Calculated properties

formula	space group	method	remark	result
tetragonal InCrTaO6	P42nm	HSE06	-	max. abs. magnetic moment per Cr atom (within atomic spheres) 1.74 μB
monoclinic Cs3NbBr7	Cm	r2SCAN+rVV10	-	density of states effective mass for electrons 4.2 mₑ; effective density of states in the conduction band at room temperature 2.1e+20 cm⁻³; spacing of the two lowest conduction bands in the spin channel of the CBM 0.02 eV; absolute energy difference between the majority- and minority-spin conduction band edges 0.48 eV; mh 17 mₑ; density of states effective mass of holes 8.8 mₑ
hexagonal ZrFe3Ge2	P63/mmc	r2SCAN	-	real part of the dielectric constant at a wavelength of 633 nm -4.8; dielectric loss factor ε″ at 633 nm wavelength 21
orthorhombic CeIn2WO8	Cmmm	r2SCAN	-	ΔHf -2.4 eV atom⁻¹
hexagonal Cr12P7	P-6	r2SCAN	-	plasma frequency ωp 1.40 eV; rms Fermi velocity ⟨v_F²⟩^(1/2) 1.45 ×10⁵ m/s; ρλ 40.3 ×10⁻¹⁶ Ω m²; lowest Drude plasma frequency 1.22 eV; max. plasma freq. 1.69 eV; product of resistivity and electron mean free path along the most favourable axis 30.1 ×10⁻¹⁶ Ω m²
TiTaRu2	P4/mmm	r2SCAN	-	density of states at the Fermi energy including spin-orbit interaction 0.76 per eV per atom; cohesive energy with SOC 6.70 eV atom⁻¹
AuCu3-type YSn3	-	r2SCAN	-	average volume of yttrium atoms by Bader partitioning 17.1 Å^3; average volume of tin atoms by Bader partitioning 28.8 Å^3
Y2ScCu3	P4/mmm	r2SCAN	-	Y 4d electron count per atom (filled states) 2.3; normalized first moment of the occupied Y 4d projected density of states about EF -2.00 eV; Sc 3d electron count per atom (filled states) 1.9; normalized first moment of the occupied Sc 3d projected density of states about EF -1.86 eV; Cu 3d electron count per atom (filled states) 9.7; normalized first moment of the occupied Cu 3d projected density of states about EF -3.23 eV
La2NTeF	I-4m2	r2SCAN	-	electron effective mass 0.79 mₑ
tetragonal ZrRhCu2	I4/mmm	r2SCAN	-	average Bader charge of Zr 1.64 e; average Bader charge of Rh -1.03 e; average Bader charge of Cu -0.31 e
orthorhombic CsPbBr2Cl	Cmcm	r2SCAN+rVV10	-	first-neighbor distance r(Pb–Cl) 2.88 Å; first-neighbor distance r(Pb–Br) 3.05 Å; first-neighbor distance r(Cs–Cl) 3.46 Å
hexagonal La6AgIn2	P-62m	r2SCAN	metallic, and in good metals electrons carry most of the heat	ratio of bulk to shear moduli (K/G) 2.22; longitudinal speed of sound 2.94 km/s; shear-wave speed cs 1.56 km/s; mean sound speed 1.74 km/s; Debye temperature TD 162 K; amorphous limit of the lattice thermal conductivity 0.33 W/m-K
hexagonal Sc3Pt2Ga3	P-62m	r2SCAN	-	magnitude of the Ga quadrupole coupling constant 26.8 MHz; position of the highest-frequency peak in the gallium NQR spectrum 13.8 MHz
C9H14ClNO6	C2/c	r2SCAN+rVV10 shifted to the HSE06 gap	-	direct absorption edge (α = 1 μm⁻¹) 4.42 eV; computed E_onset − Eg 0.02 eV; direct absorption edge (α = 10 μm⁻¹) 4.48 eV; direct optical absorption coefficient α at λ = 589 nm 0.00 per μm; theoretical maximum power conversion efficiency of a 0.5 μm thick solar cell from direct absorption 0.0 %
orthorhombic Co2As	Amm2	r2SCAN	-	compression modulus 171 GPa
monoclinic Li4CuCo5O12	C2	r2SCAN+U	-	first-neighbor distance r(Co–O) 1.85 Å; first-neighbor distance r(Cu–O) 1.97 Å; first-neighbor distance r(Li–O) 2.08 Å
Ca6Pb2NH	Fm-3m	r2SCAN	-	energy above hull (E_hull) 0.0 meV atom⁻¹; cohesive energy per atom 3.41 eV atom⁻¹; theoretical density 4.63 g/cm³; ΔEf with SOC -0.893 eV atom⁻¹
monoclinic Y2Hf3Si4	P21/c	r2SCAN	-	electronic density of states at the Fermi level N(EF) 0.61 per eV per atom
tetragonal WCo3	I4/mmm	r2SCAN	-	bulk resistivity times mean free path along the axis where the product is largest 11.5 ×10⁻¹⁶ Ω m²; current spin polarisation P -2 %
cubic Zr4Zn2C	Fd-3m	r2SCAN	-	average volume per atom 18 Å3/atom
orthorhombic SrPt2Sn4	Pnma	r2SCAN	-	bulk resistivity times mean free path along the axis where the product is largest 29.9 ×10⁻¹⁶ Ω m²
monoclinic Ba4YNp3O12	C2/m	r2SCAN+U	-	Ba 5p electron count per atom (filled states) 5.9; barycentre of the filled part of the Ba 5p band referenced to the valence band edge Ev -12.68 eV; Y 4d electron count per atom (filled states) 1.2; barycentre of the filled part of the Y 4d band referenced to the valence band edge Ev -3.58 eV; Np 6d electron count per atom (filled states) 1.5; barycentre of the filled part of the Np 6d band referenced to the valence band edge Ev -4.15 eV
C10H14N8O4S2	P21/c	HSE06	-	computed minimum direct band gap 4.99 eV; computed E_gap with SO coupling 4.99 eV
orthorhombic PdAg2Au4	Cmmm	r2SCAN	-	mean imaginary part of the interband dielectric function from 800 to 2500 nm 18